When antiperovskite Y3SnC is calculated with optB86b-vdW, the average volume per atom is 23 Å³/atom.
When NiIr3Si2 (P-4m2) is calculated with r2SCAN, the average volume per atom is 14 Å³/atom.
We ran r2SCAN on HoRuSi (Pnma) and found that its average volume per atom is 18 Å³/atom.
We ran r2SCAN on Ba3Mo2O7 (I4/mmm) and found that its average volume per atom is 15 Å³/atom.
When SrMnCl4 (P2/c) is calculated with r2SCAN+U+rVV10, the average volume per atom is 25 Å³/atom.
We ran HSE06 on Cu2HgGeTeSe3 (Cm) and found that its average volume per atom is 25 Å³/atom.
We ran r2SCAN on SmFeAl4 (Pmma) and found that its average volume per atom is 18 Å³/atom.
We ran r2SCAN on PtZn2Ga (P63/mmc) and found that its average volume per atom is 16 Å³/atom.